DFT results

rock-salt CdS (Fm-3m, cubic)
functional: HSE06+D3(BJ)
remark: doubtful: it includes the strain energy of another functional's geometry
total energy per atom referenced to the zinc-blende (B3) structure: 48.04 meV/atom